BEEF-vdW gives LaYBi (P4/nmm) a N(E) within ~0.2 eV of EF of 1.026 states/eV per atom. rVV10 predicts that a (0001)-oriented surface of Li2ZnSi (P6_3/mmc) (16.3 Å film) has a N(E) within ~0.2 eV of EF of 0.089 states/eV per atom. r2SCAN predicts that a (001)-oriented surface of TiBi4 (C2/c) (9.0 Å film) has a N(E) within ~0.2 eV of EF of 0.613 states/eV per atom. MVS predicts that the (110) surface of VRuCoGa (P4mm) (6.3 Å film) has a N(E) within ~0.2 eV of EF of 0.723 states/eV per atom, a spin polarization near the Fermi level of -34.01 % and a maximum local spin moment of 0.800 Bohr magnetons. r²SCAN+rVV10 gives the (100) surface of CrB-type YGe (Cmcm) (4.2 Å film) a N(E) within ~0.2 eV of EF of 0.537 states/eV per atom. r²SCAN+SOC gives Ni2Cu7 (P-31m) a N(E) within ~0.2 eV of EF of 0.499 states/eV per atom. LDA predicts that the (010) surface of IrAg2Zn8 (Immm) (10.1 Å film) (remark: doubtful) has a N(E) within ~0.2 eV of EF of 0.310 states/eV per atom. HISS gives TaMo6 (I4/mmm) a N(E) within ~0.2 eV of EF of 0.292 states/eV per atom. r2SCAN predicts that TaPd2 (I4/mmm) has a N(E) within ~0.2 eV of EF of 0.442 states/eV per atom and an average Fermi velocity of 4.528 10⁵ m/s. HSEsol gives a (10-10) thin film of Zr8NO2 (about 12 Å thick (on the ordered crystal's own axes), with C for the outermost O) a N(E) within ~0.2 eV of EF of 0.461 states/eV per atom. SG4 gives LaRu2SiAs (I4mm) a N(E) within ~0.2 eV of EF of 0.449 states/eV per atom. PBEsol predicts that a (11-20)-oriented surface of Sc3HfPd4 (R-3m) (4.6 Å film) (remark: doubtful) has a N(E) within ~0.2 eV of EF of 0.960 states/eV per atom. HSE06 predicts that the (001) surface of V2MnPd8 (C2/m) (11.7 Å film) (remark: doubtful: the cells may be in different spin or electronic states, so their differences needn't come from the stated change) has a N(E) within ~0.2 eV of EF of 0.389 states/eV per atom and a spin polarization near the Fermi level of 20.31 %. PBEsol+SOC gives a (100)-oriented surface of Ni3Cu4 (C2/m) (5.4 Å film) a N(E) within ~0.2 eV of EF of 1.173 states/eV per atom, a maximum local spin moment of 0.373 Bohr magnetons and a largest magnitude of the atomic orbital moment μL of 0.076 Bohr magnetons. rVV10 gives a (110)-oriented surface of Heusler ScPd2In (9.2 Å film) a N(E) within ~0.2 eV of EF of 0.535 states/eV per atom. r2SCAN gives a (100)-oriented surface of IrAu2Zn5 (I4/mmm) (6.0 Å film) a N(E) within ~0.2 eV of EF of 0.270 states/eV per atom.